DFT results

compound  system  functional  remark  result
heavily manganese-doped ZnO (P63mc, 2.78% of the zinc replaced, 1.2×10²¹ dopant atoms/cm³)  neutral dopants in a periodic supercell, undoped r2SCAN lattice parameters, without SOC  TASK on r2SCAN geometries  not checked against measurements  dopant scattering potential for electrons (rms matrix element times cell volume, between states 0.60 Å⁻¹ apart and 1.05 eV from the band edge) 30 eV Å³
diamond (space group Fd-3m) doped with 3.12 at.% substitutional arsenic on carbon sites (5.5×10²¹ atoms/cm³)  neutral dopants in a periodic supercell, undoped r2SCAN lattice parameters, without SOC  HSE06 on r2SCAN geometries  not checked against measurements  dopant scattering potential for electrons (rms matrix element times cell volume, between states 1.25 Å⁻¹ apart and 0.34 eV from the band edge) 15 eV Å³